Calculated properties

crystal & space group & system & theory & remark & result \\
\hline
Mo (110), bare & - & reaction MoO2Cl2 → MoO2Cl* + Cl* at a full inhibitor layer of trichloro(propyl)silane (bound by Si(nPr)Cl3 → SiC3H7* + 3 Cl*; 2.0 per nm²), 1.54 nm² supercell, gas pressure 10 Pa & transition-state theory on r2SCAN+rVV10 & not checked against measurements; from a constrained structure, not a true saddle; the inhibitors move aside, over an unknown barrier; the product can fall back, so it assumes a further step that takes 1 s; the top may be a constrained point on the way into the layer; with estimated vibrations & log10 of the net rate per site in s⁻¹, ignoring competing reactions (250 °C) -0.7; log10 of the net rate per site in s⁻¹, ignoring competing reactions (400 °C) -3.7; log10 of the net rate per site in s⁻¹, ignoring competing reactions (550 °C) -5.6 \\
Si & Fd-3m & ordered alloy with Sn on 1 of 16 Si sites, neutral Si15Sn cell of symmetry F-43m, in tension along [111], other stresses relaxed & r2SCAN & - & transverse strain (along [1-10], at 1% tensile strain) -0.2 %; transverse strain (along [1-10], at 2.5% tensile strain) -0.4 %; transverse strain (along [1-10], at 5% tensile strain) -0.7 %; transverse strain (along [1-10], at 7.5% tensile strain) -1.0 %; transverse strain (along [1-10], at 10% tensile strain) -1.3 %; transverse strain (along [1-10], at 12.5% tensile strain) -1.5 % \\
ion-pair production in the gas phase (e + MnF₄ → MnF₃⁺ + F⁻ + e) & - & - & PBE0-D3(BJ)//ωB97X-D3(BJ) & not checked against measurements & thermochemical threshold energy at 0 K 10.78 eV \\
monoclinic gallia & - & C-on-O substitution, O site surrounded by 3 Ga atoms averaging 1.91 Å away, m_tot(q = +2) = 0 μB, m_tot(q = +1) = 1 μB, q = +1 not in its ground-state configuration & DD-r2SCAN & one charge is never the lowest (negative U); the host also self-traps holes; such values missed their lab check & vertical emission energy if radiative (hole capture at charge +1) 1.96 eV; vertical photoionization energy (hole release from charge +2) 4.80 eV \\
AlCl3 adsorbed on Ru(0001), with a quarter layer of O in hcp hollows (2×2) & - & coverage 0.99 per nm², intact & r2SCAN+rVV10 & not checked against measurements; counts from the monomer, though the vapour can be largely dimers & adsorption energy (negative if bound) -2.55 eV \\
am-InGaZnO₄ & - & Ga atom (bonded to 5 O; 3.38 Å from the defect) at an O vacancy (charge +2; the missing O was bonded to 2 Ga and 1 Zn; nearest metals Ga at 2.3 Å, Zn at 2.6 Å, Ga at 3.0 Å, Ga at 3.4 Å and Zn at 3.4 Å) & HSE06 on r2SCAN geometries & such values missed their lab check; a learned potential made the glass & quadrupole coupling C_Q of ⁷¹Ga 8.6 MHz \\
the gas-phase protolysis Ga(CH3)3 + N2H4 → Ga(NH2NH)(CH3)2 + CH4 & - & - & transition-state theory with Eckart tunneling on r2SCAN-D4//ωB97X-D3(BJ) & the same calculation in ωB97M-V missed its lab check on rates & log10 of the rate constant in cm³ molecule⁻¹ s⁻¹ (100 °C, high-pressure limit) -19.7; log10 of the rate constant in cm³ molecule⁻¹ s⁻¹ (200 °C, high-pressure limit) -18.5; log10 of the rate constant in cm³ molecule⁻¹ s⁻¹ (300 °C, high-pressure limit) -17.7; log10 of the rate constant in cm³ molecule⁻¹ s⁻¹ (400 °C, high-pressure limit) -17.0 \\
a-In–Ga–Zn–O with cation ratio In:Ga:Zn = 1:3:2 & - & O atom (bonded to 1 In and 2 Ga; 3.80 Å from the defect) at interstitial H (charge -1; as H on metal; nearest metals Zn at 1.6 Å, Ga at 2.2 Å, Zn at 2.7 Å, Ga at 2.9 Å and In at 3.0 Å) & r2SCAN & such values missed their lab check; a learned potential made the glass; usually not the lowest form at this charge & quadrupole coupling C_Q of ¹⁷O 4.96 MHz; field-gradient asymmetry η 0.58 \\
an O vacancy in amorphous In-Ga-Zn oxide (In:Ga:Zn = 4:1:1) & - & 174-atom sample no. 4 & HSE06 + transition-state theory with r2SCAN prefactors & a learned potential made the glass; not checked against measurements; corrected for the glass's own relaxation & log10 of the defect's diffusivity in cm²/s (charge +2, at 100 °C) -21.2; log10 of the defect's diffusivity in cm²/s (charge +2, at 200 °C) -16.7; log10 of the defect's diffusivity in cm²/s (charge +2, at 300 °C) -13.8; log10 of the defect's diffusivity in cm²/s (charge +2, at 400 °C) -11.8 \\
cobalt metal (Co) & No. 194 & unsupported Ø 0.98 nm nanowire with [21̄1̄0] axial orientation, made, 18 atoms per unit cell & RPBE on rescaled PBEsol geometries & a lower magnetic state may have been missed & largest atomic magnetic moment 1.83 μB; lowest atomic magnetic moment (negative if opposed to the largest) 1.60 μB; net sum of the atomic magnetic moments (per 18-atom cell) 31.53 μB \\
fluorite calcium difluoride & - & O-on-F substitution, charge -1, atom: Ca with 1 O at 2.22 Å and 7 F at 2.38 to 2.49 Å, 2.2 Å from the defect & r2SCAN & - & Bader charge of Ca (ground state) 1.65 e; change in the Bader charge of Ca (from the perfect crystal) -0.04 e \\
N vacancy close to the Si(001)/Si₂N₂O interface & - & within a-Si₂N₂O, 4.6 Å beyond interface 2, first shell of 3 Si & HSE06 & one site in one model; this method missed its lab check & effective correlation energy U (charge 0) -1.08 eV \\
bixbyite scandium(III) oxide & - & Sc vacancy, lowest-energy configuration for each charge state & r2SCAN & the supercell may bias an open shell's anisotropy; not checked against measurements & slope of the formation energy with tensile biaxial strain in the (001) plane (charge 0, minimum over orientations) -88 meV/%; slope of the formation energy with tensile biaxial strain in the (001) plane (charge 0, maximum over orientations) 9 meV/%; slope of the formation energy with tensile strain under uniaxial stress along [110] (charge 0, minimum over orientations) -78 meV/%; slope of the formation energy with tensile strain under uniaxial stress along [110] (charge 0, maximum over orientations) 84 meV/% \\
wet-etch step in which HF in water breaks the Si-O bond of the SiO₂ cluster model Si(OH)₃-OSiF₃ & - & 3 additional explicit waters, etchant concentration 1 mol/L, associative mechanism, alternative to the lowest-energy path located & LC-ωPBE-D3(BJ)/SMD//B3LYP-D4 & this method missed its lab check & Gibbs energy barrier at 25 °C (largest rise from the reactants or any minimum reached first) 49.8 kJ/mol \\
a-In–Ga–Zn–O with cation ratio In:Ga:Zn = 1:1:2 & - & O atom (bonded to 2 Ga and 1 Zn; 2.86 Å from the defect) at interstitial H (charge -1; as H on metal; nearest metals Ga at 1.6 Å, Ga at 2.4 Å, In at 2.4 Å, Zn at 2.5 Å and Zn at 3.2 Å) & HSE06 on r2SCAN geometries & such values missed their lab check; a learned potential made the glass; usually not the lowest form at this charge & quadrupole coupling C_Q of ¹⁷O 4.29 MHz \\
gaseous VO2 & - & name: vanadium dioxide & ωB97X-D3(BJ) & - & V-O distance (center to ligand) 1.600 Å; O-V-O angle 120 degrees \\
bulk CoCl₂ crystal & R-3m & etch reaction CoCl2(s) + 2 CH3OH(g) → Co(OCH3)2(g) + 2 HCl(g) & RPBE//r2SCAN+rVV10 & only r2SCAN+rVV10 has a lab check's verdict & overall reaction energy per atom removed 2.16 eV \\
one Li atom on free-standing monolayer 1T-HfSe2 with one Se vacancy in the upper face & - & where it lands from below & r2SCAN+rVV10 & this method missed its lab check & height above the sheet's mid-plane -2.72 Å \\
a-SiO₂ slab with 4.1 surface OH per nm² & - & reaction O-H* + Ru(cymene)(chd) → O-Ru(chd)(cymene·H)* (Ru(cymene)(chd) = (1,3-cyclohexadiene)(p-cymene)ruthenium) at a full inhibitor layer of (dimethylamino)trimethylsilane (bound by SiMe3(NMe2) + H* → SiC3H9* + C2H7N; 2.8 per nm²), less one molecule per cell,, 1.45 nm² supercell, gas pressure 10 Pa & transition-state theory on ωB97M-V//r2SCAN+rVV10 & not checked against measurements; one patch of a glass that a learned potential made; the product can fall back, so it assumes a further step that takes 1 s; the slab has a lower form; with estimated vibrations & log10 of the net rate per site in s⁻¹, ignoring competing reactions (150 °C) -22.3; log10 of the net rate per site in s⁻¹, ignoring competing reactions (250 °C) -19.9; log10 of the net rate per site in s⁻¹, ignoring competing reactions (350 °C) -19.3 \\
Σ7(321)[1̄11] symmetric tilt GB of CsCl-type NiAl with S replacing Al & - & solute coverage of 3.26 nm⁻² & LAK + Landauer transport & the same calculation in r2SCAN missed its lab check on pure metals' clean boundaries; the solute changed the boundary's structure; may not be converged & specific resistance added to the clean boundary's -0.013 fΩ m²; specific resistance 0.777 fΩ m²; mean electron reflection probability 44.8 %; Landauer conductance per area 0.5761 ×10¹⁵ S/m² \\
interfacial Th in the Ir(111)/Ti-TiN(111) coincidence interface (Ti-terminated TiN) & - & one solute per 1.02 nm² of interface, lattice-matched at 16:13 surface cells with a 13.9° twist, mismatch strain of 0.8% and 0.8% taken up by TiN & RPBE & the same calculation in r2SCAN missed its lab check; an idealized interface, with no sites tried inside the TiN; the conductor would break within itself first & Rice-Wang change in the work of separation per solute atom (negative if embrittling) (solute on the TiN fracture surface) 0.45 eV \\
O at an interstitial site in amorphous In-Ga-Zn oxide (In:Ga:Zn = 1:4:1 at. ratio) & - & - & HSE06 (relaxed in HSE06) & a learned potential made the glass; not checked against measurements, and a related check on crystals missed & standard deviation over sites of the transition level (0/-2) 0.25 eV; standard deviation over sites of the transition level (0/-1) 0.41 eV; standard deviation over sites of the transition level (-1/-2) 0.28 eV; standard deviation over sites of the transition level above valence band (0/-2) 0.32 eV; standard deviation over sites of the transition level above valence band (0/-1) 0.46 eV; standard deviation over sites of the transition level above valence band (-1/-2) 0.33 eV \\
SiO2 on Si3N4 (model 2) & - & N atom (bonded to 3 Si at 1.71 to 1.74 Å; 1.7 Å from the defect's centre; 0.4 Å into the amorphous Si3N4 from the interface) at a Si dangling bond (backed by three N) (charge +1; 2.0 Å into the amorphous Si3N4 from the interface) in a stack & PBEsol ΔSCF on HSE06 geometries & atoms' shifts narrowly missed their lab check; one small model of the interface & core-level N 1s binding-energy shift (relative to the mean line inside the amorphous Si3N4 without the defect) 1.56 eV; initial-state part of the N 1s shift (relative to the mean line inside the amorphous Si3N4 without the defect) 1.32 eV; final-state (screening) part of the N 1s shift (relative to the mean line inside the amorphous Si3N4 without the defect) 0.24 eV \\
gaseous SnMeI2 & - & name: diiodo(methyl)tin & binary-encounter-Bethe (BEB) theory on Hartree-Fock orbitals with an ωB97M-V threshold & not checked against measurements & peak total electron-impact ionization cross section 17.4 Å²; electron energy at the peak of the ionization cross section 55 eV \\